{"compound": "bare Si(100), with buckled dimers (p(2×2))", "system": "surface Si atom (bonded to 3 Si, and to N of the adsorbate; 0.5 Å below the adsorbate-free surface's top heavy atom) beside intact adsorbed EtNH2, coverage 0.85 per nm²", "method": "r²SCAN ΔSCF on r²SCAN+rVV10 geometries", "EB(Si 2p3/2) (adsorbate-free surface E_vac = 0, calibrated to one experimental line) [eV]": 104.97, "binding energy offset of the silicon 2p3/2 photoemission peak from the substrate's own peak [eV]": 0.73, "initial-state component of the Si 2p3/2 binding energy shift with respect to the substrate line [eV]": 0.57, "final-state term of ΔEB(Si 2p3/2) relative to the substrate peak [eV]": 0.16}
{"compound": "α-cristobalite SiO2(101) with 4.9 single silanols per nm²", "system": "Si atom (in CH5O3Si; bonded to H, O and C, and to O of the surface) of the adsorbed product of the step O-SiH2Me* + O3 → O-SiHMe(OOOH)* (earlier: SiH3Me binds at O-H and loses H as H2), coverage 0.61 per nm²", "method": "PBEsol ΔSCF on r²SCAN+rVV10 geometries", "remark": "its lab check passed, but had no case like this; the product may have lower forms", "EB(Si 2p3/2) (adsorbate-free surface E_vac = 0, calibrated to one experimental line) [eV]": 107.31, "binding energy offset of the silicon 2p3/2 photoemission peak from the substrate's own peak [eV]": -1.10}